Relaxed structures from a DFT study of P at the Σ13 (510)[001] symmetric tilt grain boundary in fcc Cu

They can include metastable forms and reference structures, such as a clean host or a free molecule. Learned potentials proposed many of the starting structures, and made any amorphous part.

A periodic cell (203 Cu and 1 P atoms), relaxed in r2SCAN with the first 36 atoms held:
204
Lattice="10.727 0 0 0 9.1162 0 0 0 24.288" pbc="T T T"
Cu 2.682 0.606 0
Cu 6.257 0.606 0
Cu 9.833 0.606 0
Cu 0.894 4.289 0
Cu 4.47 4.289 0
Cu 8.045 4.289 0
Cu 2.682 6.128 0
Cu 6.257 6.128 0
Cu 9.833 6.128 0
Cu 0.894 7.963 0
Cu 4.47 7.963 0
Cu 8.045 7.963 0
Cu 2.682 2.718 1.156
Cu 6.257 2.718 1.156
Cu 9.833 2.718 1.156
Cu 0.894 0.916 1.518
Cu 4.47 0.916 1.518
Cu 8.045 0.916 1.518
Cu 2.682 8.123 1.769
Cu 6.257 8.123 1.769
Cu 9.833 8.123 1.769
Cu 0.894 6.397 1.901
Cu 4.47 6.397 1.901
Cu 8.045 6.397 1.901
Cu 0.894 6.397 22.387
Cu 4.47 6.397 22.387
Cu 8.045 6.397 22.387
Cu 2.682 8.123 22.519
Cu 6.257 8.123 22.519
Cu 9.833 8.123 22.519
Cu 0.894 0.916 22.77
Cu 4.47 0.916 22.77
Cu 8.045 0.916 22.77
Cu 2.682 2.718 23.132
Cu 6.257 2.718 23.132
Cu 9.833 2.718 23.132
Cu 2.681 4.811 2.244
Cu 6.259 4.812 2.248
Cu 9.833 4.811 2.244
Cu 0.895 3.08 2.747
Cu 4.47 3.082 2.747
Cu 8.047 3.082 2.745
Cu 2.682 1.216 3.155
Cu 6.259 1.216 3.155
Cu 9.835 1.217 3.155
Cu 0.894 8.518 3.488
Cu 4.471 8.516 3.488
Cu 8.048 8.516 3.488
Cu 2.682 6.789 3.81
Cu 6.26 6.79 3.813
Cu 9.835 6.789 3.81
Cu 0.895 5.119 4.112
Cu 4.473 5.12 4.114
Cu 8.047 5.12 4.114
Cu 2.683 3.385 4.449
Cu 6.261 3.386 4.448
Cu 9.838 3.386 4.448
Cu 0.897 1.588 4.832
Cu 4.471 1.59 4.827
Cu 8.051 1.592 4.827
Cu 2.683 8.919 5.215
Cu 6.262 8.92 5.211
Cu 9.838 8.92 5.215
Cu 0.898 7.167 5.593
Cu 4.47 7.163 5.595
Cu 8.054 7.161 5.595
Cu 2.686 5.424 5.923
Cu 6.262 5.425 5.933
Cu 9.839 5.424 5.923
Cu 0.899 3.695 6.225
Cu 4.472 3.696 6.22
Cu 8.053 3.697 6.221
Cu 6.262 1.961 6.547
Cu 2.684 1.964 6.556
Cu 9.841 1.965 6.557
Cu 0.899 0.211 6.944
Cu 4.471 0.205 6.928
Cu 8.054 0.205 6.929
Cu 2.682 7.528 7.326
Cu 6.264 7.534 7.305
Cu 9.845 7.529 7.326
Cu 0.901 5.735 7.678
Cu 4.455 5.732 7.703
Cu 8.075 5.733 7.706
Cu 2.686 4.009 8.045
Cu 6.264 3.995 8.026
Cu 9.842 4.01 8.048
Cu 4.474 2.331 8.335
Cu 8.054 2.329 8.334
Cu 0.901 2.361 8.364
Cu 6.264 0.603 8.643
Cu 2.687 0.612 8.659
Cu 9.842 0.611 8.66
Cu 0.902 7.929 9.001
Cu 4.479 7.897 8.982
Cu 8.052 7.897 8.984
Cu 6.266 6.046 9.35
Cu 2.69 6.031 9.457
Cu 9.846 6.035 9.46
Cu 4.495 4.302 9.905
Cu 8.036 4.303 9.904
Cu 0.901 4.342 9.996
Cu 6.266 2.695 10.232
Cu 2.697 2.731 10.256
Cu 9.834 2.729 10.257
Cu 0.903 1.024 10.392
Cu 4.474 0.984 10.373
Cu 8.056 0.982 10.372
Cu 2.719 8.208 10.63
Cu 6.265 8.218 10.606
Cu 9.814 8.209 10.632
P 0.913 6.467 10.915
Cu 4.562 6.389 11.002
Cu 7.973 6.389 11.003
Cu 4.504 2.959 12.147
Cu 8.03 2.955 12.145
Cu 0.904 8.493 12.13
Cu 2.703 1.144 12.151
Cu 6.267 1.147 12.154
Cu 9.829 1.141 12.151
Cu 0.901 2.944 12.184
Cu 9.762 4.75 12.224
Cu 2.767 4.754 12.169
Cu 6.269 4.806 12.241
Cu 4.5 8.508 12.155
Cu 8.033 8.507 12.154
Cu 0.905 6.335 13.162
Cu 4.475 6.401 13.316
Cu 8.056 6.404 13.317
Cu 2.7 8.202 13.666
Cu 6.266 8.191 13.69
Cu 9.834 8.198 13.663
Cu 0.903 0.96 13.914
Cu 4.483 0.983 13.93
Cu 8.049 0.979 13.932
Cu 2.69 2.706 14.055
Cu 6.267 2.706 14.064
Cu 9.841 2.701 14.058
Cu 0.901 4.298 14.394
Cu 4.473 4.3 14.385
Cu 8.06 4.3 14.385
Cu 2.661 6.023 14.867
Cu 6.266 6.025 14.9
Cu 9.871 6.022 14.863
Cu 0.902 7.862 15.263
Cu 4.471 7.892 15.311
Cu 8.06 7.892 15.311
Cu 2.686 0.59 15.636
Cu 6.263 0.592 15.649
Cu 9.844 0.588 15.636
Cu 0.901 2.316 15.951
Cu 4.473 2.325 15.961
Cu 8.054 2.324 15.961
Cu 2.686 3.991 16.262
Cu 6.265 3.992 16.259
Cu 9.843 3.992 16.262
Cu 0.9 5.723 16.602
Cu 4.465 5.726 16.589
Cu 8.065 5.725 16.588
Cu 2.679 7.515 16.965
Cu 6.264 7.518 16.971
Cu 9.849 7.514 16.965
Cu 0.9 0.183 17.347
Cu 4.47 0.194 17.363
Cu 8.055 0.194 17.362
Cu 2.684 1.946 17.74
Cu 9.841 1.946 17.74
Cu 6.262 1.951 17.742
Cu 0.898 3.683 18.07
Cu 4.473 3.689 18.073
Cu 8.05 3.689 18.073
Cu 2.685 5.417 18.368
Cu 6.262 5.418 18.362
Cu 9.839 5.417 18.368
Cu 0.899 7.155 18.7
Cu 4.471 7.155 18.693
Cu 8.052 7.155 18.693
Cu 2.682 8.906 19.076
Cu 6.26 8.909 19.074
Cu 9.84 8.905 19.074
Cu 0.896 1.578 19.461
Cu 4.47 1.583 19.465
Cu 8.049 1.582 19.464
Cu 2.684 3.377 19.841
Cu 6.259 3.379 19.843
Cu 9.835 3.377 19.841
Cu 0.896 5.114 20.178
Cu 4.471 5.115 20.177
Cu 8.047 5.116 20.177
Cu 2.685 6.784 20.482
Cu 6.259 6.784 20.477
Cu 9.835 6.784 20.482
Cu 0.896 8.511 20.803
Cu 4.471 8.512 20.801
Cu 8.047 8.512 20.801
Cu 2.683 1.209 21.135
Cu 6.258 1.21 21.134
Cu 9.834 1.209 21.135
Cu 0.894 3.075 21.54
Cu 4.469 3.078 21.542
Cu 8.046 3.078 21.542
Cu 2.681 4.809 22.047
Cu 6.256 4.809 22.043
Cu 9.832 4.809 22.046

A periodic cell (203 Cu and 1 P atoms), relaxed in r2SCAN with the first 36 atoms held:
204
Lattice="10.727 0 0 0 9.1162 0 0 0 24.288" pbc="T T T"
Cu 2.682 0.606 0
Cu 6.257 0.606 0
Cu 9.833 0.606 0
Cu 0.894 4.289 0
Cu 4.47 4.289 0
Cu 8.045 4.289 0
Cu 2.682 6.128 0
Cu 6.257 6.128 0
Cu 9.833 6.128 0
Cu 0.894 7.963 0
Cu 4.47 7.963 0
Cu 8.045 7.963 0
Cu 2.682 2.718 1.156
Cu 6.257 2.718 1.156
Cu 9.833 2.718 1.156
Cu 0.894 0.916 1.518
Cu 4.47 0.916 1.518
Cu 8.045 0.916 1.518
Cu 2.682 8.123 1.769
Cu 6.257 8.123 1.769
Cu 9.833 8.123 1.769
Cu 0.894 6.397 1.901
Cu 4.47 6.397 1.901
Cu 8.045 6.397 1.901
Cu 0.894 6.397 22.387
Cu 4.47 6.397 22.387
Cu 8.045 6.397 22.387
Cu 2.682 8.123 22.519
Cu 6.257 8.123 22.519
Cu 9.833 8.123 22.519
Cu 0.894 0.916 22.77
Cu 4.47 0.916 22.77
Cu 8.045 0.916 22.77
Cu 2.682 2.718 23.132
Cu 6.257 2.718 23.132
Cu 9.833 2.718 23.132
Cu 2.681 4.811 2.243
Cu 6.258 4.81 2.247
Cu 9.833 4.811 2.243
Cu 0.896 3.081 2.745
Cu 4.47 3.08 2.747
Cu 8.047 3.079 2.745
Cu 2.683 1.214 3.155
Cu 6.258 1.213 3.154
Cu 9.834 1.214 3.153
Cu 0.894 8.514 3.486
Cu 4.471 8.514 3.488
Cu 8.046 8.514 3.486
Cu 2.683 6.787 3.809
Cu 6.26 6.788 3.809
Cu 9.832 6.787 3.809
Cu 0.896 5.116 4.113
Cu 4.471 5.118 4.111
Cu 8.049 5.117 4.111
Cu 6.26 3.381 4.448
Cu 2.684 3.383 4.451
Cu 9.836 3.382 4.45
Cu 0.895 1.59 4.826
Cu 4.473 1.586 4.828
Cu 8.049 1.586 4.826
Cu 2.685 8.914 5.212
Cu 6.261 8.915 5.215
Cu 9.836 8.914 5.211
Cu 0.898 7.16 5.591
Cu 4.479 7.16 5.594
Cu 8.044 7.16 5.593
Cu 2.686 5.421 5.923
Cu 6.262 5.421 5.92
Cu 9.838 5.421 5.922
Cu 0.898 3.687 6.229
Cu 4.475 3.692 6.219
Cu 8.05 3.693 6.22
Cu 2.687 1.954 6.553
Cu 6.262 1.954 6.55
Cu 9.837 1.954 6.553
Cu 0.899 0.206 6.927
Cu 4.474 0.199 6.933
Cu 8.05 0.198 6.933
Cu 2.693 7.525 7.31
Cu 6.263 7.531 7.334
Cu 9.835 7.526 7.309
Cu 0.901 5.727 7.693
Cu 4.479 5.731 7.69
Cu 8.05 5.732 7.691
Cu 2.688 3.995 8.03
Cu 6.263 3.997 8.031
Cu 9.839 3.996 8.032
Cu 4.477 2.327 8.333
Cu 8.051 2.326 8.333
Cu 0.9 2.321 8.356
Cu 2.687 0.595 8.661
Cu 6.264 0.602 8.655
Cu 9.841 0.595 8.662
Cu 0.902 7.891 8.953
Cu 4.454 7.902 9.003
Cu 8.078 7.903 9.004
Cu 2.695 6.034 9.394
Cu 6.266 6.033 9.392
Cu 9.838 6.035 9.396
Cu 0.901 4.323 9.908
Cu 4.475 4.303 9.897
Cu 8.054 4.302 9.899
Cu 2.683 2.715 10.235
Cu 6.265 2.715 10.239
Cu 9.847 2.715 10.236
Cu 0.902 0.967 10.398
Cu 4.477 0.99 10.376
Cu 8.055 0.992 10.377
Cu 6.267 8.199 10.602
Cu 2.671 8.198 10.665
Cu 9.863 8.198 10.667
Cu 0.906 6.417 10.993
Cu 4.484 6.395 10.989
Cu 8.049 6.397 10.988
Cu 2.697 1.164 12.148
Cu 6.266 1.16 12.147
Cu 9.838 1.164 12.148
Cu 0.904 3.031 12.147
Cu 4.471 2.981 12.146
Cu 8.062 2.977 12.144
Cu 2.706 4.831 12.14
Cu 6.269 4.809 12.133
Cu 9.829 4.827 12.133
P 0.907 8.514 12.149
Cu 4.516 8.507 12.149
Cu 8.019 8.509 12.15
Cu 0.902 6.416 13.3
Cu 4.488 6.391 13.302
Cu 8.051 6.393 13.301
Cu 2.672 8.191 13.626
Cu 9.865 8.197 13.629
Cu 6.268 8.197 13.694
Cu 0.904 0.965 13.898
Cu 4.478 0.992 13.918
Cu 8.055 0.993 13.918
Cu 6.267 2.719 14.049
Cu 2.686 2.718 14.055
Cu 9.849 2.715 14.056
Cu 0.903 4.322 14.387
Cu 4.479 4.303 14.396
Cu 8.058 4.302 14.393
Cu 2.695 6.032 14.897
Cu 6.269 6.029 14.899
Cu 9.839 6.034 14.899
Cu 0.902 7.884 15.339
Cu 4.454 7.9 15.287
Cu 8.079 7.902 15.287
Cu 2.689 0.594 15.63
Cu 6.266 0.602 15.636
Cu 9.84 0.594 15.63
Cu 0.902 2.321 15.936
Cu 4.478 2.327 15.96
Cu 8.051 2.328 15.959
Cu 2.691 3.994 16.263
Cu 6.265 3.994 16.262
Cu 9.841 3.994 16.262
Cu 0.902 5.724 16.601
Cu 4.479 5.731 16.601
Cu 8.052 5.731 16.601
Cu 2.693 7.523 16.98
Cu 6.265 7.531 16.952
Cu 9.835 7.523 16.981
Cu 0.899 0.205 17.361
Cu 4.476 0.199 17.357
Cu 8.051 0.199 17.357
Cu 2.688 1.952 17.739
Cu 6.262 1.952 17.742
Cu 9.838 1.952 17.738
Cu 0.899 3.684 18.067
Cu 4.475 3.69 18.074
Cu 8.049 3.691 18.074
Cu 2.687 5.419 18.368
Cu 6.263 5.421 18.368
Cu 9.838 5.419 18.368
Cu 0.899 7.159 18.697
Cu 4.48 7.161 18.695
Cu 8.043 7.161 18.695
Cu 2.686 8.913 19.078
Cu 6.261 8.913 19.074
Cu 9.836 8.914 19.078
Cu 0.897 1.585 19.465
Cu 4.471 1.584 19.466
Cu 8.048 1.585 19.465
Cu 2.684 3.38 19.84
Cu 6.26 3.38 19.841
Cu 9.836 3.379 19.841
Cu 0.896 5.115 20.177
Cu 4.47 5.118 20.178
Cu 8.047 5.117 20.178
Cu 2.686 6.787 20.479
Cu 6.258 6.786 20.48
Cu 9.834 6.787 20.479
Cu 0.897 8.514 20.802
Cu 4.471 8.514 20.802
Cu 8.046 8.515 20.802
Cu 2.683 1.212 21.136
Cu 6.259 1.212 21.135
Cu 9.835 1.212 21.136
Cu 0.894 3.077 21.542
Cu 4.47 3.079 21.542
Cu 8.046 3.079 21.542
Cu 2.681 4.81 22.046
Cu 6.255 4.809 22.043
Cu 9.833 4.81 22.047

A periodic cell (204 Cu and 1 P atoms), relaxed in r2SCAN with the first 36 atoms held:
205
Lattice="10.727 0 0 0 9.1162 0 0 0 24.288" pbc="T T T"
Cu 2.682 0.606 0
Cu 6.257 0.606 0
Cu 9.833 0.606 0
Cu 0.894 4.289 0
Cu 4.47 4.289 0
Cu 8.045 4.289 0
Cu 2.682 6.128 0
Cu 6.257 6.128 0
Cu 9.833 6.128 0
Cu 0.894 7.963 0
Cu 4.47 7.963 0
Cu 8.045 7.963 0
Cu 2.682 2.718 1.156
Cu 6.257 2.718 1.156
Cu 9.833 2.718 1.156
Cu 0.894 0.916 1.518
Cu 4.47 0.916 1.518
Cu 8.045 0.916 1.518
Cu 2.682 8.123 1.769
Cu 6.257 8.123 1.769
Cu 9.833 8.123 1.769
Cu 0.894 6.397 1.901
Cu 4.47 6.397 1.901
Cu 8.045 6.397 1.901
Cu 0.894 6.397 22.387
Cu 4.47 6.397 22.387
Cu 8.045 6.397 22.387
Cu 2.682 8.123 22.519
Cu 6.257 8.123 22.519
Cu 9.833 8.123 22.519
Cu 0.894 0.916 22.77
Cu 4.47 0.916 22.77
Cu 8.045 0.916 22.77
Cu 2.682 2.718 23.132
Cu 6.257 2.718 23.132
Cu 9.833 2.718 23.132
Cu 2.682 4.813 2.236
Cu 6.257 4.812 2.23
Cu 9.834 4.812 2.23
Cu 0.897 3.086 2.732
Cu 4.468 3.087 2.731
Cu 8.047 3.085 2.731
Cu 2.682 1.221 3.139
Cu 6.257 1.217 3.139
Cu 9.836 1.217 3.138
Cu 0.896 8.519 3.471
Cu 4.471 8.519 3.471
Cu 8.046 8.517 3.469
Cu 2.684 6.789 3.799
Cu 6.259 6.786 3.791
Cu 9.834 6.786 3.79
Cu 0.897 5.117 4.097
Cu 4.471 5.117 4.099
Cu 8.048 5.116 4.09
Cu 2.684 3.384 4.436
Cu 6.258 3.383 4.427
Cu 9.838 3.383 4.426
Cu 0.895 1.597 4.804
Cu 4.473 1.597 4.804
Cu 8.049 1.59 4.796
Cu 2.685 8.93 5.179
Cu 6.263 8.921 5.182
Cu 9.834 8.922 5.181
Cu 0.89 7.167 5.556
Cu 4.481 7.167 5.558
Cu 8.05 7.166 5.556
Cu 2.685 5.426 5.902
Cu 6.27 5.42 5.887
Cu 9.831 5.421 5.885
Cu 0.894 3.693 6.203
Cu 4.479 3.693 6.202
Cu 8.05 3.683 6.187
Cu 2.687 1.955 6.533
Cu 6.27 1.952 6.523
Cu 9.829 1.952 6.523
Cu 0.891 0.207 6.889
Cu 4.483 0.206 6.89
Cu 8.051 0.209 6.897
Cu 2.687 7.554 7.246
Cu 6.276 7.542 7.273
Cu 9.828 7.543 7.273
Cu 8.053 5.737 7.635
Cu 0.871 5.753 7.631
Cu 4.504 5.752 7.633
Cu 2.689 4.007 7.991
Cu 6.288 3.988 7.99
Cu 9.815 3.989 7.988
Cu 0.889 2.305 8.296
Cu 4.49 2.305 8.297
Cu 8.052 2.319 8.328
Cu 2.689 0.578 8.623
Cu 6.272 0.605 8.636
Cu 9.833 0.605 8.636
Cu 0.888 7.928 8.939
Cu 4.491 7.928 8.939
Cu 8.053 7.92 8.955
Cu 2.69 6.126 9.243
Cu 6.305 6.057 9.326
Cu 9.798 6.055 9.33
Cu 0.842 4.312 9.758
Cu 4.538 4.31 9.761
Cu 8.052 4.301 9.886
Cu 2.689 2.648 10.121
Cu 6.263 2.707 10.243
Cu 9.846 2.708 10.241
Cu 0.901 0.976 10.371
Cu 4.479 0.979 10.372
Cu 8.056 0.99 10.378
Cu 2.691 8.182 10.603
Cu 6.272 8.222 10.608
Cu 9.835 8.218 10.608
Cu 0.83 6.424 10.905
Cu 4.551 6.423 10.906
Cu 8.048 6.425 10.953
Cu 2.691 4.847 11.253
Cu 6.333 4.808 11.992
Cu 9.775 4.817 11.984
Cu 2.69 1.127 12.139
Cu 0.937 3.021 12.137
Cu 4.446 3.018 12.142
Cu 0.91 8.469 12.145
Cu 4.473 8.472 12.145
Cu 8.056 8.505 12.147
Cu 6.246 1.149 12.151
Cu 9.867 1.148 12.151
Cu 8.057 2.954 12.157
Cu 0.946 6.31 13.278
Cu 4.439 6.312 13.279
Cu 8.054 6.352 13.274
P 2.7 4.613 13.37
Cu 6.257 8.137 13.645
Cu 9.853 8.133 13.644
Cu 2.693 8.219 13.691
Cu 0.879 0.936 13.936
Cu 4.505 0.938 13.936
Cu 8.056 0.945 13.919
Cu 6.288 2.671 14.068
Cu 9.824 2.674 14.069
Cu 2.692 2.536 14.229
Cu 8.055 4.281 14.414
Cu 0.822 4.255 14.584
Cu 4.57 4.253 14.582
Cu 6.28 6.019 14.914
Cu 9.831 6.017 14.909
Cu 2.691 6.125 15.071
Cu 0.881 7.862 15.319
Cu 4.501 7.866 15.321
Cu 8.055 7.859 15.291
Cu 6.285 0.544 15.645
Cu 9.823 0.541 15.644
Cu 2.689 0.526 15.692
Cu 0.872 2.251 16.023
Cu 4.507 2.251 16.024
Cu 8.053 2.281 15.969
Cu 6.301 3.966 16.31
Cu 9.806 3.966 16.306
Cu 2.69 3.965 16.364
Cu 8.055 5.716 16.629
Cu 0.863 5.726 16.676
Cu 4.516 5.728 16.678
Cu 2.69 7.524 17.047
Cu 6.286 7.504 17.003
Cu 9.821 7.503 17.002
Cu 0.878 0.156 17.395
Cu 4.498 0.157 17.397
Cu 8.052 0.166 17.38
Cu 2.688 1.912 17.768
Cu 6.282 1.915 17.769
Cu 9.821 1.915 17.767
Cu 0.883 3.665 18.099
Cu 4.492 3.666 18.1
Cu 8.052 3.662 18.105
Cu 2.687 5.409 18.396
Cu 6.282 5.401 18.409
Cu 9.822 5.4 18.408
Cu 0.885 7.146 18.739
Cu 4.49 7.145 18.741
Cu 8.05 7.141 18.732
Cu 2.686 8.901 19.11
Cu 6.272 8.893 19.108
Cu 9.828 8.893 19.107
Cu 0.891 1.568 19.481
Cu 4.478 1.568 19.481
Cu 8.049 1.565 19.493
Cu 2.684 3.365 19.849
Cu 6.262 3.363 19.863
Cu 9.834 3.363 19.863
Cu 0.895 5.103 20.193
Cu 4.473 5.103 20.194
Cu 8.047 5.101 20.205
Cu 2.685 6.776 20.493
Cu 6.262 6.772 20.505
Cu 9.834 6.772 20.503
Cu 0.895 8.507 20.82
Cu 4.473 8.509 20.82
Cu 8.048 8.503 20.822
Cu 2.683 1.209 21.146
Cu 6.258 1.205 21.15
Cu 9.835 1.204 21.15
Cu 0.897 3.074 21.551
Cu 4.468 3.074 21.551
Cu 8.045 3.074 21.556
Cu 2.681 4.808 22.052
Cu 6.254 4.806 22.061
Cu 9.835 4.806 22.059

A periodic cell (204 Cu and 1 P atoms), relaxed in r2SCAN with the first 36 atoms held:
205
Lattice="10.727 0 0 0 9.1162 0 0 0 24.288" pbc="T T T"
Cu 2.682 0.606 0
Cu 6.257 0.606 0
Cu 9.833 0.606 0
Cu 0.894 4.289 0
Cu 4.47 4.289 0
Cu 8.045 4.289 0
Cu 2.682 6.128 0
Cu 6.257 6.128 0
Cu 9.833 6.128 0
Cu 0.894 7.963 0
Cu 4.47 7.963 0
Cu 8.045 7.963 0
Cu 2.682 2.718 1.156
Cu 6.257 2.718 1.156
Cu 9.833 2.718 1.156
Cu 0.894 0.916 1.518
Cu 4.47 0.916 1.518
Cu 8.045 0.916 1.518
Cu 2.682 8.123 1.769
Cu 6.257 8.123 1.769
Cu 9.833 8.123 1.769
Cu 0.894 6.397 1.901
Cu 4.47 6.397 1.901
Cu 8.045 6.397 1.901
Cu 0.894 6.397 22.387
Cu 4.47 6.397 22.387
Cu 8.045 6.397 22.387
Cu 2.682 8.123 22.519
Cu 6.257 8.123 22.519
Cu 9.833 8.123 22.519
Cu 0.894 0.916 22.77
Cu 4.47 0.916 22.77
Cu 8.045 0.916 22.77
Cu 2.682 2.718 23.132
Cu 6.257 2.718 23.132
Cu 9.833 2.718 23.132
Cu 2.681 4.813 2.233
Cu 6.257 4.812 2.237
Cu 9.834 4.812 2.237
Cu 0.896 3.084 2.734
Cu 4.469 3.083 2.735
Cu 8.047 3.083 2.733
Cu 2.684 1.214 3.148
Cu 6.257 1.213 3.144
Cu 9.835 1.214 3.143
Cu 0.898 8.512 3.482
Cu 4.469 8.513 3.482
Cu 8.046 8.511 3.475
Cu 2.683 6.785 3.804
Cu 6.255 6.783 3.801
Cu 9.838 6.784 3.8
Cu 0.899 5.116 4.101
Cu 4.468 5.117 4.101
Cu 8.048 5.115 4.102
Cu 2.684 3.387 4.432
Cu 6.259 3.382 4.43
Cu 9.838 3.382 4.429
Cu 0.897 1.591 4.808
Cu 4.473 1.59 4.81
Cu 8.048 1.585 4.804
Cu 2.684 8.914 5.206
Cu 6.26 8.912 5.191
Cu 9.838 8.913 5.189
Cu 0.904 7.152 5.585
Cu 4.468 7.152 5.586
Cu 8.049 7.155 5.564
Cu 2.687 5.417 5.92
Cu 6.255 5.415 5.907
Cu 9.844 5.414 5.905
Cu 0.899 3.695 6.203
Cu 4.476 3.694 6.205
Cu 8.05 3.682 6.193
Cu 2.687 1.968 6.521
Cu 6.266 1.95 6.526
Cu 9.834 1.951 6.525
Cu 0.894 0.198 6.9
Cu 4.48 0.197 6.902
Cu 8.05 0.196 6.899
Cu 2.689 7.526 7.318
Cu 6.272 7.523 7.281
Cu 9.831 7.524 7.277
Cu 8.052 5.721 7.643
Cu 0.9 5.723 7.693
Cu 4.479 5.723 7.699
Cu 2.689 3.992 8.032
Cu 6.279 3.983 8.005
Cu 9.826 3.983 8.005
Cu 0.887 2.319 8.301
Cu 4.49 2.319 8.301
Cu 8.053 2.313 8.317
Cu 2.689 0.632 8.594
Cu 6.273 0.59 8.627
Cu 9.832 0.59 8.625
Cu 0.871 7.9 8.95
Cu 4.509 7.9 8.952
Cu 8.054 7.894 8.959
Cu 6.311 6.029 9.346
Cu 9.803 6.035 9.338
Cu 2.688 6.039 9.399
Cu 0.868 4.265 9.861
Cu 4.513 4.263 9.865
Cu 8.057 4.295 9.892
Cu 2.689 2.709 10.223
Cu 6.295 2.684 10.224
Cu 9.815 2.682 10.223
Cu 0.887 0.993 10.351
Cu 4.494 0.994 10.351
Cu 8.055 0.956 10.357
Cu 2.69 8.317 10.494
Cu 6.276 8.202 10.614
Cu 9.836 8.207 10.612
Cu 4.612 6.358 10.944
Cu 0.766 6.358 10.954
Cu 8.065 6.399 10.979
Cu 6.268 1.107 12.148
Cu 9.842 1.107 12.148
Cu 2.692 1.212 12.15
Cu 0.815 2.926 12.143
Cu 4.572 2.928 12.146
Cu 8.057 2.903 12.147
Cu 6.365 4.766 12.075
Cu 9.746 4.77 12.145
Cu 0.933 8.51 12.15
Cu 8.056 8.493 12.147
Cu 2.693 4.495 12.229
P 2.699 6.747 12.15
Cu 4.449 8.507 12.15
Cu 4.637 6.339 13.328
Cu 0.769 6.354 13.341
Cu 8.04 6.389 13.305
Cu 6.277 8.201 13.681
Cu 9.832 8.196 13.679
Cu 2.691 8.314 13.804
Cu 0.88 0.986 13.948
Cu 4.5 0.989 13.948
Cu 8.055 0.955 13.938
Cu 2.69 2.682 14.093
Cu 6.294 2.686 14.066
Cu 9.815 2.686 14.066
Cu 0.878 4.26 14.428
Cu 4.504 4.256 14.436
Cu 8.052 4.293 14.397
Cu 2.698 6.026 14.88
Cu 9.797 6.026 14.943
Cu 6.309 6.029 14.96
Cu 0.867 7.892 15.339
Cu 4.513 7.891 15.338
Cu 8.054 7.887 15.332
Cu 2.689 0.625 15.702
Cu 6.277 0.587 15.667
Cu 9.829 0.585 15.666
Cu 0.885 2.314 15.994
Cu 4.492 2.313 15.998
Cu 8.053 2.313 15.975
Cu 2.688 3.987 16.268
Cu 6.277 3.978 16.288
Cu 9.829 3.98 16.284
Cu 0.901 5.719 16.591
Cu 4.476 5.718 16.599
Cu 8.055 5.716 16.649
Cu 2.688 7.518 16.965
Cu 6.274 7.521 17.013
Cu 9.831 7.518 17.009
Cu 0.893 0.193 17.39
Cu 4.482 0.192 17.391
Cu 8.051 0.192 17.391
Cu 6.267 1.945 17.77
Cu 9.834 1.946 17.767
Cu 2.687 1.962 17.774
Cu 0.897 3.69 18.089
Cu 4.475 3.69 18.091
Cu 8.051 3.678 18.1
Cu 2.686 5.414 18.369
Cu 6.256 5.413 18.383
Cu 9.846 5.412 18.382
Cu 0.904 7.15 18.703
Cu 4.468 7.151 18.705
Cu 8.051 7.154 18.725
Cu 2.686 8.908 19.082
Cu 6.26 8.907 19.103
Cu 9.838 8.908 19.1
Cu 0.896 1.586 19.483
Cu 4.472 1.586 19.483
Cu 8.049 1.581 19.488
Cu 2.684 3.384 19.859
Cu 6.258 3.38 19.86
Cu 9.837 3.378 19.86
Cu 0.899 5.115 20.188
Cu 4.468 5.115 20.188
Cu 8.047 5.115 20.187
Cu 2.684 6.783 20.484
Cu 6.256 6.781 20.49
Cu 9.839 6.782 20.488
Cu 0.899 8.51 20.808
Cu 4.468 8.511 20.808
Cu 8.047 8.51 20.815
Cu 2.683 1.21 21.141
Cu 6.257 1.212 21.146
Cu 9.836 1.211 21.147
Cu 0.895 3.081 21.554
Cu 4.47 3.082 21.554
Cu 8.045 3.082 21.553
Cu 2.681 4.812 22.055
Cu 6.257 4.811 22.053
Cu 9.831 4.811 22.053
